Simulation summary

compound; space group; case; functional; remark; result
zircon-type hafnium orthosilicate; -; Si(Hf)-Va(Hf) pair, most stable geometry for each charge state; HSE06; "the supercell may bias an open shell's anisotropy; not checked against measurements"; "ΔE^f (q = 0, hydrostatic, ΔV/V_0 = -1.5%) 94 meV; ΔE^f (q = 0, hydrostatic, ΔV/V_0 = +1.5%) -167 meV; formation energy at -2% (001) biaxial strain relative to the unstrained crystal, q = 0 -294 meV; formation energy at +2% (001) biaxial strain relative to the unstrained crystal, q = 0 -176 meV; E_form(ε = -1%) − E_form(ε = 0), uniaxial σ ∥ [100], q = 0, lowest-energy orientation -87 meV; E_form(ε = +1%) − E_form(ε = 0), uniaxial σ ∥ [100], q = 0, lowest-energy orientation -64 meV"
zincblende indium(III) phosphide; F-43m; Ta(In) center, spin-polarized, total moment 0 μB at charge state +2 and 1 μB at charge state +1; r2SCAN; "from an extrapolated curve; such barriers missed their lab check, and real ones can be far lower"; classical electron-capture energy barrier from the crossing of the configuration-coordinate curves, initial charge +2 0.49 eV
α-cristobalite SiO2(101) slab with 4.9 single Si–OH groups per square nanometer of surface; -; "reaction O-GeCl3* + NH3 → O-GeCl2(NH2)* + HCl (co-reactant's ligand exchange; following O-H* + GeCl4 → O-GeCl3* + HCl; the grafted Ge is bonded to one O of the surface), lateral cell size 1.63 nm²"; transition-state theory on HSE06-D3(BJ)//r²SCAN+rVV10; "r2SCAN+rVV10 missed its lab check on barriers; the products lie above the transition state"; "log10 surface reaction rate constant (s⁻¹, from the adsorbed state, 300 °C) 7.8; log10 surface reaction rate constant (s⁻¹, from the adsorbed state, 400 °C) 8.5"
ZnTe (F-43m) with I on 6.25% of the Te sites (1.1×10²¹ cm⁻³); -; periodic array of neutral dopants, at the undoped r2SCAN+rVV10 lattice, no spin-orbit coupling; HSE06 on r²SCAN geometries; not checked against measurements; "band velocity at E_F normalised to the undoped value after correction for band folding by the dopant array 0.97; Bloch character of the unfolded band at the Fermi energy 95 %; I-derived fraction of the band at the Fermi level E_F 3.9 %; wavefunction weight of the undoped band on the replaced atom at k_F 2.8 %"
clean W(110); -; one impact of a neutral 25 eV Kr atom, normal impact on a slab at 0 K, aimed 0.1 Å away from the topmost W, with a top W atom 0.10 Å off the incident axis and another W, 2.1 Å deep, 1.48 Å off it, signed depth from the topmost host atom, negative outward; r²SCAN molecular dynamics; one trajectory, not a mean; "net potential-energy increase ΔE_p after 1.3 fs -0.04 eV; net potential-energy increase ΔE_p after 9.8 fs -0.05 eV; net potential-energy increase ΔE_p after 18.4 fs 0.04 eV; net potential-energy increase ΔE_p after 27 fs 0.85 eV; net potential-energy increase ΔE_p after 36.2 fs 9.51 eV; net potential-energy increase ΔE_p after 42.6 fs 18.61 eV"
polar orthorhombic (Pca21) ZrO2; -; (101) film at +2% biaxial strain, uniform polarization reversal with the polar and spacer layers swapping roles; PBEsol; not checked against measurements; "barrier height for polarization switching 26.1 meV per formula unit; ferroelectric polarization P_s along c, half of the total reversal 2P_s 48.3 μC cm⁻²"
AlAs; F-43m; Be on Al's site at the Al core of the perfect 60° dislocation, Burgers vector 1/2⟨110⟩, line along ⟨110⟩, glide plane (111), core structure: glide set, with a 5/7 ring and a single period, one defect per 16.1 Å of line; HSE06 on r²SCAN geometries; "the same calculation in r2SCAN missed its lab check in Si; includes the potential of a charged line, which depends on the cell"; "segregation energy to the dislocation with E_F at VBM + 0.43 eV, sign chosen so that positive means attraction 1.25 eV; segregation energy to the dislocation with E_F at VBM + 1.48 eV, sign chosen so that positive means attraction 0.47 eV"
amorphous mixed oxide of indium, gallium and zinc in the atomic proportions 1:3:2; -; "O atom (neighbours Ga at 1.84 Å (which has 3 O), Zn at 1.94 Å (4 O), Ga at 2.17 Å (5 O), In at 2.28 Å (5 O); 2.93 Å from the defect) at interstitial H (charge -1; as H on metal; nearest metals Ga at 1.6 Å, Zn at 1.8 Å, Ga at 3.1 Å, In at 3.2 Å and Ga at 3.3 Å)"; r2SCAN; "not checked against measurements; a learned potential made the glass; usually not the lowest form at this charge; without the cell's charged background, about 0.2 eV higher per unit of positive charge; with the core hole its sign may differ"; "O 1s binding energy shift without final-state effects, relative to the O average in the defect-free film 0.07 eV; defect-induced initial-state shift in the O 1s binding energy of the same atom 0.52 eV"
second transition state in the aqueous cleavage of the Hf-O bond of Hf(OH)3-OTi(OH)3 (a cluster model of doped or mixed HfO2) by HF2⁻; -; "3 further explicit waters, etchant at 1 mol/L, a path on which the metal first binds the new group; at this point: Hf-F forms"; B3LYP-D4/C-PCM; -; hafnium–fluorine separation along the forming bond 2.789 angstrom
near-interfacial oxygen vacancy in the HfSiO4/Si(001) system; -; 0.9 Å into the amorphous HfSiO4 from interface 1, the upper (001) face of Si against HfSiO4, total charge 0, reaction: Si-Si + H2 → Si-H + H-Si; HSE06; "one path at one site in one model; not checked against measurements"; "initial-state energy, E_IS, with the lone neutral site and H2 in the gas phase as the energy zero 0.27 eV; energy of the transition state with respect to the neutral site plus free H2 1.70 eV; ΔE_FS vs. neutral site + H2(g) -0.39 eV"
4H-SiC; P63mc; vanadium (V, which isn't a vacancy) on Si's site next to interstitial C, 4H polytype, charge -1, on the Si site with 4 C at 1.88 to 1.89 Å and the C site with 4 Si at 1.89 Å, atom: C with 1 C at 1.39 Å and 1 V at 1.63 Å, part of the defect; PBEsol ΔSCF on r²SCAN geometries; such values missed their lab check; C 1s core-level binding energy shift relative to the average over C sites in the perfect crystal -1.24 eV
α-germanium; -; Rh(Ge) center, most stable geometry for each charge state; HSE06; the spin is unsure; "trap level E_t − E_v (0/−) 0.47 eV; pressure dependence of the (0/-1) level above E_V, d(E_T − E_V)/dP -5 meV/GPa; pressure coefficient of the depth of the (0/-1) charge transition level below the conduction band edge 56 meV/GPa"
monoclinic HfO2; P21/c; Lu on Hf's site next to Ta on Hf's site, charge +1, spin 1/2, about C1 symmetry, nucleus: Hf with 7 O at 2.03 to 2.29 Å, 2.14 Å from the atom with the most spin; DD-PBE0 on HSE06 geometries; the isotropic part lacks core polarization; "A_iso(¹⁷⁷Hf) -17.7 MHz; ¹⁷⁷Hf anisotropic hyperfine parameter b (A∥ = a + 2b) -0.77 MHz"
0.5 ML O(3-fold hollow)/Mo(110)-(2×1); -; Cl atom (bonded to Hf, and to 2 Mo of the surface) of intact adsorbed HfCp2Cl2, 0.89 nm⁻² coverage; r²SCAN ΔSCF on r²SCAN+rVV10 geometries; not checked against measurements; "core-level Cl 2p3/2 binding-energy shift (relative to Cl bonded to Hf in gaseous HfCp2Cl2, after adding the adsorbate-free surface's work function) -0.13 eV; initial-state part of the Cl 2p3/2 shift (relative to Cl bonded to Hf in gaseous HfCp2Cl2, after adding the adsorbate-free surface's work function) 2.23 eV; final-state (screening) part of the Cl 2p3/2 shift (relative to Cl bonded to Hf in gaseous HfCp2Cl2, after adding the adsorbate-free surface's work function) -2.36 eV"
interstitial-type O defect near the boundary of non-crystalline HfO2 on non-crystalline InGaZnO4; -; 4.5 Å from interface 2 in a-InGaZnO4, bonded to 2 O for q = +2 and to 1 In + 2 Zn for q = -2, E_F at the VBM of a-InGaZnO4, relative to O2 molecules; HSE06; "one site in one model; its depth differs with its charge; not checked against measurements"; formation energy (q = -1) 3.25 eV
wurtzite aluminum nitride; P6_3mc; Ti(Al)-H(i) pair, charge -1, spin 1/2, about Cs symmetry, nucleus: N with 3 Al at 1.85 to 1.86 Å and 1 Ti at 2.13 Å, 2.13 Å from the atom with the most spin; r²SCAN on HSE06 geometries; -; "C_Q(¹⁴N) -0.52 MHz; spin-up minus spin-down electron count in the atom's Voronoi cell 0.027 electrons"
amorphous mixed oxide of indium, gallium and zinc in the atomic proportions 3:2:1; -; In atom (bonded to 5 O at 2.03 to 2.28 Å), undefected host, quenched structure no. 8; LAK on r²SCAN geometries; "such values missed their lab check, which had only other elements; a learned potential made the glass"; indium-115 quadrupolar coupling C_Q 255 MHz
ligand-exchange pathway from Si(OCH3)4 + GeH4 to SiH(OCH3)3 + GeH3OCH3 in the gas phase; -; -; transition-state theory with Eckart tunneling on ωB97M-V//ωB97X-D3(BJ); not checked against measurements; "log10(k_∞/cm³ molecule⁻¹ s⁻¹) at 100 °C -37.0; log10(k_∞/cm³ molecule⁻¹ s⁻¹) at 200 °C -32.2; log10(k_∞/cm³ molecule⁻¹ s⁻¹) at 300 °C -29.0; log10(k_∞/cm³ molecule⁻¹ s⁻¹) at 400 °C -26.8"
diamond cubic Si; Fd-3m; Au on Si's site next to Se on Si's site, charge +2, spin 1/2, about Cs symmetry, nucleus: Si with 4 Si at 2.35 to 2.37 Å, 7.82 Å from the atom with the most spin, mean of 2 alike; DD-PBE0 on HSE06 geometries; the isotropic part lacks core polarization; "²⁹Si isotropic hf coupling (A_xx + A_yy + A_zz)/3 -8.72 MHz; A_dip(²⁹Si) (A∥ = A_iso + 2A_dip) -2.63 MHz"
theta-Al2O3; C2/m; In migration by the interstitial mechanism, path: the lowest for long-range travel along one line, charge +1; HSE06; "a rival form or path lies close; not checked against measurements"; "pressure derivative of the migration barrier, dE_m/dP -5.9 Å3; slope of migration energy vs. tensile biaxial strain in the (001) plane 10 meV/%; change in migration barrier per unit tensile strain, uniaxial stress along [100] 25 meV/%"
zincblende gallium(III) arsenide; F-43m; Hg(Ga) center, charge -1, atom: Ga with 4 As at 2.41 to 2.46 Å, 4.0 Å from the defect; r²SCAN ΔSCF; "such values missed their lab check, which had only other elements; one k-point can split like atoms by about 0.3 eV"; "Ga 2p core-level binding energy shift from the defect-free crystal -0.29 eV; initial-state Ga 2p binding-energy shift with respect to the pristine crystal -0.28 eV; final-state term of the Ga 2p CLS (referenced to the defect-free bulk) -0.01 eV"
reaction IrCl(CO)3* → IrCl(CO)2* + CO* on Si-terminated IrSi(011) (axes b < a < c) precovered with 7.6 I per nm²; -; lateral cell area: 1.57 nm²; r²SCAN+rVV10//rev-vdW-DF2; "the same calculation in rev-vdW-DF2 missed its lab check on clean surfaces' barriers; no saddle was found on the path; it binds differently on the clean surface"; gas-referenced peak energy of the proposed pathway relative to that on the bare surface 3.48 eV
Sb in place of one Ti atom 4.2 Å below the Si-terminated C49-TiSi2(021) surface; -; axes a < c < b; r²SCAN+rVV10 on rescaled rev-vdW-DF2 geometries; "the same calculation in rev-vdW-DF2 missed its lab check on pure metals; the real surface would probably be partly covered by its own adatoms"; formation energy of substitutional Sb at the Ti site relative to SbH3(g) − 3/2 H2(g) and Ti(s) 4.99 eV
MFM capacitor at V = 0 (film: Pca21 HfO2 (001), both electrodes: TiN (111) with Ti termination); -; 8 cation planes thick, rock-salt TiN strained to fit the film, abrupt single-domain model, polarization counted from cubic fluorite, with 1/2 O added and 1/2 H added for each outermost cation at its top interface, polarized away from the top interface, at the interface that the polarization points away from; r²SCAN+rVV10; not checked against measurements; "areal density of H(film)–Ti(electrode) contacts 6.4 per nm²; shortest H(film)–Ti(electrode) distance 1.85 angstrom; average H(film)–Ti(electrode) contact distance 1.89 angstrom; areal density of O(film)–Ti(electrode) contacts 34.4 per nm²; shortest O(film)–Ti(electrode) distance 2.03 angstrom; average O(film)–Ti(electrode) contact distance 2.17 angstrom"
amorphous In-Ga mixed oxide with a molar In-to-Ga ratio of 1:2; -; O atom (bonded to 1 In and 2 Ga at 1.88 to 2.08 Å), undefected host, quenched structure no. 8; LAK on r²SCAN geometries; "such values missed their lab check; a learned potential made the glass"; oxygen-17 quadrupolar coupling C_Q 4.44 MHz
amorphous mixed oxide of indium, gallium and zinc in the atomic proportions 3:1:1; -; O atom (bonded to 1 In, 2 Ga and 1 Zn at 1.86 to 2.50 Å), undefected host, quenched structure no. 8; LAK on r²SCAN geometries; "such values missed their lab check; a learned potential made the glass"; oxygen-17 quadrupolar coupling C_Q 2.67 MHz
aqueous-phase F⁻ attack that cleaves the Si–N bond of the SiN_x model cluster Si(NH2)2(OH)-NHSiH3; -; 4 additional explicit water molecules, 1 M etchant, associative mechanism; PBE0-D3(BJ)/SMD//B3LYP-D4; "this method missed its lab check; in ωB97M-V/SMD it lies below a neighboring minimum, so is no barrier from that side"; ΔG(TS3, Si–N cleavage + H transfer) vs. separated reactants at 25 °C 51.7 kJ/mol
amorphous Ga-Zn mixed oxide with a molar Ga-to-Zn ratio of 1:1; -; "O atom (bonded to 2 Ga and 1 Zn; 3.21 Å from the defect) at an O vacancy (charge +2; the missing O was bonded to 2 Ga and 1 Zn; nearest metals Ga at 2.7 Å, Ga at 3.2 Å, Ga at 3.3 Å, Zn at 3.4 Å and Ga at 3.5 Å)"; r2SCAN; "such values missed their lab check; a learned potential made the glass; includes a lasting rearrangement of the glass; the sign means little, as η is near 1"; "oxygen-17 quadrupolar coupling C_Q -5.00 MHz; quadrupolar asymmetry parameter η_Q 0.97"
H2* → 2 H* on Al/Sc-terminated Al3Sc(111) with 6.0 I atoms per nm² preadsorbed; -; lateral cell area: 1.16 nm²; optB88-vdW//rev-vdW-DF2; not checked against measurements; reaction energy with each species adsorbed separately -0.54 eV
cubic Y2O3; Ia-3; Al on Y's site next to Zr on Y's site, charge -1, on the Y site with 6 O at 2.25 to 2.33 Å, atom: O with 1 Al at 1.86 Å, 1 Zr at 2.23 Å and 2 Y at 2.34 to 2.45 Å, 1.9 Å from the defect; r2SCAN; -; "QTAIM atomic charge of O in the ground state -1.55 e; change in O Bader charge relative to the perfect crystal -0.08 e"
CuAu-ordered GaAlAs2; -; Co(Ga) center, ordered alloy; r2SCAN; this charge state isn't settled; "r_min(Co–As), charge state q = 0 2.36 angstrom; off-center displacement of Co (charge state 0) 0.02 angstrom"
amorphous Ga-Zn mixed oxide with a molar Ga-to-Zn ratio of 1:2; -; Zn atom (bonded to 4 O at 1.94 to 2.02 Å), undefected host, quenched structure no. 4; LAK on r²SCAN geometries; "such values missed their lab check; a learned potential made the glass; the sign means little, as η is near 1"; C_Q(⁶⁷Zn) 15.7 MHz